Simulation summary

According to r²SCAN, the (001) surface of PrAl3(BO3)4 (praseodymium aluminum borate) (space group No. 15) (outermost layer O, subsurface O and Al, from the bulk band edges) (remark: 4f levels left out) has an electron affinity of 2.16 eV.
At the r²SCAN level, the (0 1 0) face of BaCuTe$_2$O$_7$ (space group No. 40) (top layer Ba, then 2 O, from the bulk band edges) shows an electron affinity of 2.84 eV.
At the HSE06 level, the (1 1 $\bar{1}$) face of Cu$_2$ZnSnSeS$_3$ (space group No. 1) (top layer S, then CuZn, from the bulk band edges) shows an electron affinity of 5.12 eV.
At the r2SCAN+rVV10 level, the (0001) face of Nb$_3$Cl$_8$ (triniobium octachloride) (space group No. 164) (top layer 3 Cl, then Cl, from the bulk band edges) shows an electron affinity of 4.41 eV.
According to r2SCAN+U, the (01-12) surface of GaCr(BO3)2 (space group R-3) (ending in half a plane of B2O2 over 2 O, from the bulk band edges) has an electron affinity of 4.62 eV.
At the r²SCAN level, the (1 0 0) face of half-Heusler YAuSn (top layer half a plane of Au, then YSn, from the bulk band edges) shows an electron affinity of 3.72 eV.
According to HSE06, the (0 1 0) face of Mg$_2$InPN$_4$ (space group No. 31) (top layer Mg$_2$N$_2$, then PN, from the bulk band edges) has an electron affinity of 1.98 eV.
At the HSE06 level, the (1 1 0) face of Ge$_3$O$_4$ (space group No. 55) (top layer Ge, then O, from the bulk band edges) shows an electron affinity of 3.18 eV.
According to HSE06, the (1 1 0) face of Al$_4$SbAs$_3$ (space group No. 215) (top layer Al$_2$As$_2$, then Al$_2$SbAs, from the bulk band edges) has an electron affinity of 4.13 eV.
At the HSE06 level, the (100) surface of LaBO3 (space group Pnma) (ending in BO3 over 2 La, from the bulk band edges) shows an electron affinity of 0.36 eV.
According to HSE06, the (0 0 1) face of Ga$_2$AlSb$_3$ (space group No. 119) (top layer half a plane of Ga, then Sb and Al, from the bulk band edges) has an electron affinity of 3.54 eV.
At the HSE06 level, the (010) surface of V9S8 (space group P1) (ending in 2 S over V, from the bulk band edges) shows an electron affinity of 4.77 eV.
According to r²SCAN, the (1 1 0) face of ZnRhF$_5$ (space group No. 15) (top layer Zn, then F, from the bulk band edges) has an electron affinity of 6.39 eV.
According to r2SCAN+rVV10, the (0 0 1) face of CsLa$_2$CuSe$_4$ (space group No. 63) (top layer half a plane of CsCuSe, then Se, from the bulk band edges) has an electron affinity of 3.30 eV.
According to HSE06, the (10$\bar{1}$0) face of wurtzite indium monoarsenide (space group No. 186) (top layer InAs, then InAs, from the bulk band edges) has an electron affinity of 4.72 eV. As measured, InAs (cubic, F-43m) has an electron affinity of 4.9 eV.
At the HSE06 level, the (0 0 1) face of KBiO$_2$ (space group No. 15) (top layer O, then KBi, from the bulk band edges) shows an electron affinity of 2.12 eV.
At the HSE06 level, the (10-10) surface of La4Ge3S12 (space group R3c) (ending in Ge over LaS, from the bulk band edges) shows an electron affinity of 2.77 eV.
At the r2SCAN+rVV10 level, the (010) surface of C15H16AgN3O3S (space group P-1) (ending in H (out of 3 H) over H, half a plane of C, C, 2 H, H, C, 2 H (out of 3 H) and C, from the bulk band edges) shows an electron affinity of 1.53 eV.
According to HSE06, the (1 0 0) face of sillimanite-type lithium zinc fluorosulphate (top layer O, then ZnSO$_2$, from the bulk band edges) has an electron affinity of 2.70 eV.
According to HSE06, the (0 1 0) face of PbZrO$_3$ (lead(II) zirconate) (space group No. 8) (top layer O, then O and 2 Zr, from the bulk band edges) has an electron affinity of 2.38 eV.
At the r²SCAN level, the (11-1) surface of DyTaO4 (space group P2/c) (ending in O over 2 O, from the bulk band edges) (remark: 4f levels left out) shows an electron affinity of 2.96 eV.
At the HSE06 level, the (011) surface of LiSCN (space group Pnma) (ending in S over Li, from the bulk band edges) shows an electron affinity of 1.80 eV.
According to HSE06, the (1 0 0) face of PdSe$_2$O$_5$ (space group No. 15) (top layer Se, then 2 O, from the bulk band edges) has an electron affinity of 3.60 eV.
According to r2SCAN+U, the (0 0 1) face of Mn$_3$O$_2$(BO$_3$) (space group No. 55) (top layer Mn$_3$O$_4$, then Mn$_3$O$_6$B$_2$, from the bulk band edges) has an electron affinity of 4.11 eV.